Calculated properties

Task: estimate the r2SCAN result for Si on C's site near the interface of SiO2 on 4H-SiC(1-100) (2.1 Å into the 4H-SiC from interface 2, at a site bonded to 4 Si) (remark: one site in one model; includes a wider rearrangement of the stack; its rebonding leaves an atom further out short of a bond; not converged with the cell's size; its depth differs with its charge; the same calculation in HSE06 missed its lab check).
Answer: effective Hubbard correlation energy U of the defect at charge +3 -0.34 eV

Task: estimate the TASK result for interstitial H near the interface of Al2SiO5 on GaN(0001) (2.4 Å into the GaN from interface 2, the N face, (000-1), of GaN against Al2SiO5, bonded to 1 Ga + 1 N at charge +1, bonded to 2 Ga at charge -1) (remark: one site in one model; the same calculation in HSE06 missed its lab check).
Answer: effective Hubbard correlation energy U of the defect at charge 0 -2.89 eV

Task: estimate the HSE06 result for a Si vacancy near the Al2O3/4H-SiC(0001) interface (4.0 Å deep in 4H-SiC from interface 2, Al2O3 on the (000-1) C face, 4-fold C-coordinated site) (remark: one site in one model; the defect moves or rebonds away from this site; includes a wider rearrangement of the stack; involves a charge that breaks a bond of the interface's own; a broken-symmetry spin state; this method missed its lab check).
Answer: effective Hubbard correlation energy U of the defect at charge 0 0.52 eV

Q: What does r2SCAN give for vacant O site near the junction of Al2O3 with the (001) surface of Ge (6.0 Å deep in a-Al2O3 on the lower Ge(001) face, interface 2, 3 Al neighbours) (remark: one site in one model; includes a wider rearrangement of the stack; not converged with the cell's size; a lower structure may be missing; the same calculation in HSE06 missed its lab check)?
A: The effective Hubbard correlation energy U of the defect at charge +1 is 0.58 eV.

Task: estimate the TASK result for near-interface Zn_Hf in an a-HfO2/a-InGaZn4O7 stack (at a depth of 1.0 Å in amorphous HfO2 from interface 2, 7-fold coordinated by O) (remark: one site in one model; includes a wider rearrangement of the stack; involves a charge at which the stack's own anions bond to each other; the same calculation in HSE06 missed its lab check).
Answer: effective Hubbard correlation energy U of the defect at charge 0 0.57 eV

Q: What does HISS give for vacant O site near the junction of SiO2 with the (110) surface of Si (at a depth of 2.6 Å in amorphous SiO2 from interface 2, 2-fold coordinated by Si) (remark: one site in one model; the carrier is trapped on other atoms nearby; its rebonding leaves an atom further out short of a bond; the same calculation in HSE06 missed its lab check)?
A: The effective Hubbard correlation energy U of the defect at charge +1 is -1.09 eV.

Task: estimate the HISS result for interstitial O near a-SiO2 on a-InGaZnO4, model 2 (at a depth of 1.1 Å in amorphous SiO2 from interface 2, bonded to 1 In + 1 O for q = +1 and to 3 In for q = -2) (remark: one site in one model; includes a wider rearrangement of the stack; the defect moves or rebonds away from this site; not converged with the cell's size; the same calculation in HSE06 missed its lab check).
Answer: effective Hubbard correlation energy U of the defect at charge -1 -1.23 eV

Task: estimate the HISS result for near-interfacial nitrogen vacancy in the HfO2/GaN(0001) system (GaN (000-1) N-face against HfO2, interface 2, 3.5 Å into GaN, site bonded to 4 Ga) (remark: one site in one model; the same calculation in HSE06 missed its lab check).
Answer: effective Hubbard correlation energy U of the defect at charge +2 -0.11 eV, effective Hubbard correlation energy U of the defect at charge +1 2.69 eV and effective Hubbard correlation energy U of the defect at charge 0 -0.30 eV

Task: estimate the HISS result for O interstitial in amorphous InGaZnO4 (cooling rate 270 K/ps) (where, in charge state 0, a peroxide bond joins an O lying 1.94 and 1.98 Å from two Zn atoms to an O lying 1.93 Å from Zn and 2.15 Å from In) (remark: a learned potential made the glass; not checked against measurements, and a related check on crystals missed; a single hole may be bound too weakly; one site in one model; includes a lasting rearrangement of the glass).
Answer: correlation energy U including structural relaxation -0.20 eV

Task: estimate the HSE06 result for a near-interfacial V_Si center in an Al2O3-on-Si(001) stack (8.6 Å into the Si from interface 2, the lower (001) face of Si against Al2O3, at a site bonded to 4 Si) (remark: one site in one model; a broken-symmetry spin state; this method missed its lab check).
Answer: effective Hubbard correlation energy U of the defect at charge 0 0.52 eV

Q: What does HISS give for an N vacancy near the interface of Si3N4 on the polar faces of GaN (1.4 Å into the GaN from interface 1, the Ga face, (0001), of GaN against Si3N4, at a site bonded to 4 Ga) (remark: one site in one model; a lower state of another sort isn't counted; the same calculation in HSE06 missed its lab check)?
A: The effective Hubbard correlation energy U of the defect at charge 0 is 0.18 eV.

Task: estimate the HSE06 result for V_Ga near the interface of SiO2 with the (1-100) face of GaN (interface 2, 3.4 Å into GaN, 4×N coordination) (remark: one site in one model; the defect moves or rebonds away from this site; not converged with the cell's size; this method missed its lab check).
Answer: effective Hubbard correlation energy U of the defect at charge +3 0.78 eV